DFT results

Compound & Space group & Functional & Result \\
\hline
BaZn2AlP3 & P42/mmc & LAK & energy of formation -0.69 eV per atom \\
orthorhombic Fe3Rb2S4 & Ibam & r²SCAN & energy of formation -0.94 eV per atom \\
rhombohedral BiBO3 (bismuth orthoborate) & R3m & optB86b-vdW & net moment 0.00 μB per atom \\
ReIr & Pmma & r²SCAN & net moment 0.00 μB per atom \\